Computed values

| formula | symmetry | system | functional | remark | result |
|---|---|---|---|---|---|
| amorphous HfO2 with 6.7 OH/nm² | - | reaction O-H* + MoCl5 → O-MoCl4* + HCl at a full inhibitor layer of ethanol (bound by EtOH + OH* → C2H5O* + H2O; 5.9 per nm²), less one molecule per cell,, at a gas pressure of 10 Pa, in a 1.19 nm² simulation cell | transition-state theory on rev-vdW-DF2//r²SCAN+rVV10 | not checked against measurements; from a constrained structure, not a true saddle; its electronic state is in doubt; one patch of a glass that a learned potential made; with estimated vibrations | Arrhenius activation energy of the surface reaction starting from the adsorbed state at 400 °C 0.42 eV; log10 of the rate constant from the adsorbed state in s⁻¹ at 400 °C 7.5 |
| hexagonal Ru | P63/mmc | Zn_{Ru} | LAK + defect scattering theory | - | direction-averaged residual resistivity per atomic percent in the dilute limit 6.45 μΩ cm per at.% |
| WOF3* → WOF2* + F* on the Si-terminated tetragonal WSi2(112) surface | - | - | harmonic transition-state theory on RPBE//rev-vdW-DF2 | no saddle, as the path falls straight to the products | log10(k1/s⁻¹), forward step, T = 200 °C 13.0; log10(k1/s⁻¹), forward step, T = 300 °C 13.1; log10(k1/s⁻¹), forward step, T = 400 °C 13.1; common logarithm of the rate constant of the back reaction in s⁻¹ per site, at 300 °C and unit coverages 9.1 |
| Ag2ScAl | Fm-3m | r2SCAN structure | PBEsol + Boltzmann transport with a constant relaxation time | the same calculation in r2SCAN missed its lab check on Hall coefficients for a constant mean free path | 295 K ordinary Hall coeff. (low field, − for electrons, + for holes) 0.423 ×10⁻¹⁰ m³/C |
| clean anatase TiO2(101) | - | N atom (in C6H18HfN3; bonded to 2 C and Hf) of the adsorbed product of the step Hf(NMe2)4 → Hf(NMe2)3* + NMe2*, 0.86 nm⁻² coverage | r²SCAN ΔSCF on r²SCAN+rVV10 geometries | not checked against measurements; the product may have lower forms | N 1s binding energy minus that of N bonded to 2 C and one Hf in Hf(NMe2)4 gas 0.34 eV; initial-state contribution to the N 1s core-level shift relative to N bonded to 2 C and Hf in gas-phase Hf(NMe2)4 1.48 eV; final-state contribution to the N 1s binding energy shift relative to N bonded to 2 C and Hf in gas-phase Hf(NMe2)4 -1.14 eV |
| bare (100) face of TiN | - | dicarbonyl(methylcyclopentadienyl)(nitrosyl)molybdenum adsorbed on a full inhibitor layer of acetic acid (bound by AcOH → C2H3O2* + ½ H2; 5.6 per nm²), less one molecule per cell,, surface cell area 1.78 nm² | optB88-vdW//r²SCAN+rVV10 | not checked against measurements; its electronic state is in doubt | energy of molecular adsorption, with negative values meaning bound -1.36 eV |
| silver replacing one silicon atom in the topmost atomic plane of the cobalt/silicon-terminated (100) surface of CoSi | - | - | r²SCAN+rVV10 on rescaled rev-vdW-DF2 geometries | the same calculation in rev-vdW-DF2 missed its lab check on pure metals; the slab may have a lower magnetic state; the clean slab may be magnetic | reaction energy ΔE for host + Ag(s) → Ag-substituted host + Si(s) 2.11 eV |
| O adsorbed on clean Al(110), coverage 8.9 nm⁻² | - | reaction 1/2 O2(g) → O(surface), 0.90 nm² supercell | r²SCAN+rVV10 | this method missed its lab check; a rebuilt layer, which a real surface needn't reach | mean differential reaction energy over the range from zero to this coverage -4.80 eV; mean reaction energy between 6.7 nm⁻² and this coverage -5.04 eV |
| amorphous In-Ga oxide (In:Ga = 3:1) | - | In atom (neighbours O at 2.04, 2.09, 2.13, 2.19 and 2.37 Å; nearest metal In at 3.24 Å; 2.88 Å from the defect) at interstitial H (charge +1; as a hydroxyl; nearest metals In at 2.5 Å, In at 2.7 Å, In at 2.7 Å, In at 2.9 Å and In at 3.2 Å) | HSE06 ΔSCF on r²SCAN geometries | not checked against measurements; a learned potential made the glass; without the cell's charged background, about 0.2 eV higher per unit of positive charge | ΔEB(In 3d) with respect to the pristine-film In average 0.32 eV |
| the aqueous cleavage of the Ga-O bond of Ga(OH)F(H2O)-OGa(OH)2(H2O) (a cluster model of Ga2O3) by H3PO4 | - | 3 further explicit waters, etchant at 1 mol/L, a path on which the metal first binds the new group | r²SCAN-D4/SMD//B3LYP-D4 | this method missed its lab check; the metal has fewer neighbors than in many solids, so may react far more easily than its film; the metal may hold too few waters; ωB97M-V's barriers on metals are below measured ones; forms with a further bridge, which can be much lower, were left out | overall free-energy barrier ΔG‡ (25 °C, largest climb from the reactants or any earlier minimum) 46.4 kJ/mol; log₁₀(k_TST/s⁻¹) per bond (25 °C, [etchant] = 1 M) 4.7 |
| elementary step star-C4(ads) → CCC(ads) + C(ads) on Rh(111) | - | star-C4: three bare carbon atoms around a fourth | rev-vdW-DF2 | this method missed its lab check | activation energy (Ea) relative to the adsorbed reactant state 0.65 eV |
| reaction TiBr4(g) + 13/3 Al(CH3)3(g) + 13/2 H2(g) → Al3Ti(s) + 4/3 AlBr3(g) + 13 CH4(g) | - | - | ωB97M(2) with measured sublimation enthalpies and rev-vdW-DF2's formation energy of the solid | the same calculation in ωB97M-V missed its lab check | reaction enthalpy at 298 K -8.93 eV |
| Y5Ge3C | P63/mcm | r2SCAN structure | LAK + Boltzmann transport with a constant mean free path | the same calculation in r2SCAN missed its lab check; so anisotropic that a polycrystal's value can lie far from the mean | 1/(e·abs(mean RH)) at 295 K 1.15 ×10²² cm⁻³; Hall mobility μH at 295 K per nanometer of mean free path 1.73 cm² V⁻¹ s⁻¹ |
| gaseous Zr(OMe)3⁺ | - | singlet, cation of: trimethoxozirconium | ωB97X-D3(BJ) | - | Hirshfeld charge on Zr 1.21 e; Hirshfeld q(OMe) per ligand -0.07 e |
| gas-phase reaction CH3OH → HCHO + H2 | - | - | ωB97M-V//PBE0-D3(BJ) | not checked against measurements | ΔH_298K of reaction 95.9 kJ/mol |
| bare NiSi(010), in the setting Pnma, whose b is the shortest axis | - | S atom (bonded to 2 C, and to Si of the surface) of intact adsorbed thiophene, coverage 0.89 per nm² | r²SCAN ΔSCF on r²SCAN+rVV10 geometries | not checked against measurements; the thin slab distorts; the surface is metastable, as it has a lower form | core-level S 2p3/2 binding-energy shift (relative to S bonded to 2 C in gaseous thiophene, after adding the adsorbate-free surface's work function) -1.50 eV; initial-state part of the S 2p3/2 shift (relative to S bonded to 2 C in gaseous thiophene, after adding the adsorbate-free surface's work function) 1.54 eV; final-state (screening) part of the S 2p3/2 shift (relative to S bonded to 2 C in gaseous thiophene, after adding the adsorbate-free surface's work function) -3.04 eV |
| gaseous SrO⁻ | - | doublet, anion of: strontium monoxide | ωB97X-D3(BJ) | - | Hirshfeld charge on Sr -0.12 e; Hirshfeld charge on O -0.88 e; Hirshfeld atomic spin population of strontium 0.99; Hirshfeld atomic spin population of oxygen 0.01 |
| cubic InP | F-43m | vanadium dopant on an indium site, charge state 0, 2 unpaired spins | HSE06 | - | V self-force constant (same in all directions) 11.1 eV/Å² |
| fluorinated α-phase Al2O3(0001) with 10.2 F per square nanometre | - | reaction Al(NH3)2* + 3 F* → Al vacancy + AlF3(NH3)2(g) at a top Al atom (originally bonded to 3 F and 3 O), surface: rebuilt, cell area: 1.37 nm² | ωB97M-V//r²SCAN+rVV10 | not checked against measurements; a state may be metastable; the starting site has a lower form; the surface has many rebuilt forms, and lower ones may exist | E_des of the etch product 5.11 eV |
| one Ir atom on free-standing pristine graphene, at 2% biaxial tension | - | - | r²SCAN+rVV10 | this method missed its lab check | binding energy at the most stable site, relative to the free atom (positive = bound) 1.36 eV; saddle-point energy for passing through, measured from the free-atom limit 5.47 eV; E_f at the lowest-energy site (μ_Ir = bulk Ir) 6.23 eV; E_f of the penetration transition state (μ_Ir = bulk Ir) 13.05 eV |
| tetragonal MoSi2 | I4/mmm | random vacancies on the Mo sublattice, 12.2 defects per 100 lattice sites, i.e. 37% of the Mo sublattice, static lattice, directionally averaged | r²SCAN + Kubo-Greenwood on PBEsol geometries | not checked against measurements; the true value may be far higher, owing to localization; the host has few or slow carriers, so it may be off severalfold; many defects may have changed form on relaxing | ρ0 458 μΩ-cm; residual resistivity per unit defect concentration 38 μΩ cm per % of sites |
| tricarbonyl(2,3-dimethylbutadiene)ruthenium adsorbed on W(110), with half a layer of O in threefold hollows (2×1) | - | 0.88 intact molecules per nm² | vdW-DF2 | not checked against measurements; at best metastable, as a reacted form is lower in r2SCAN+rVV10 | adsorption energy, negative when adsorption is favourable 0.15 eV |
| fluorine substituting for oxygen in amorphous indium gallium zinc oxide (In:Ga:Zn = 2:3:1) | - | at the oxygen site bound to gallium at 1.87 and 1.93 Å and to indium at 2.18 Å before defect formation | HISS | a learned potential made the glass; not checked against measurements; one site in one model | (+/-) CTL below the CBM -1.05 eV |
| reaction of adsorbed H2 with adsorbed Br to give adsorbed HBr and adsorbed H on the Si-terminated (10-12) surface of TaSi2 | - | - | optB88-vdW//rev-vdW-DF2 | not checked against measurements | energy change of the surface reaction, each species adsorbed on its own 0.92 eV |